Computed values

Within hybrid DFT (HSE06), tetragonal Fe5WSi4 (iron tungsten silicide) (P4/mmm) (remark: doubtful: it includes the strain energy of another functional's geometry) is found to have a formation energy of 0.14 eV per atom.
orthorhombic IrNiGe2 (iridium nickel germanide) (Pmc21) was studied in DFT (PBEsol), where its formation energy equals -0.36 eV per atom.